Interstitial Ru in α-Al2O3 (space group R-3c) (charge +1, spin 1/2, about Ci symmetry, nucleus: Al with 6 O at 1.81 to 2.13 Å and 1 Ru at 2.24 Å, 2.24 Å from the atom with the most spin, mean of 2 alike) was studied in r2SCAN on HSE06 geometries (remark: the isotropic part lacks core polarization), where its ²⁷Al Fermi contact coupling A$_{iso}$ equals -11.9 MHz and its b(²⁷Al) = (A$_{∥}$ − A$_{iso}$)/2 equals 1.02 MHz. Substitutional Li on the Al site ($\mathrm{Li_{Al}}$) in wurtzite AlN (space group P6$_{3}$mc, #186) (charge 0, spin 1, about Cs symmetry, nucleus: Al with 4 N at 1.87 to 1.89 Å, 1.89 Å from the atom with the most spin, mean of 2 alike) was studied in DD-PBE0 on HSE06 geometries (remark: the isotropic part lacks core polarization), where its ²⁷Al Fermi contact coupling A$_{iso}$ equals -13.8 MHz and its b(²⁷Al) = (A$_{∥}$ − A$_{iso}$)/2 equals 0.62 MHz.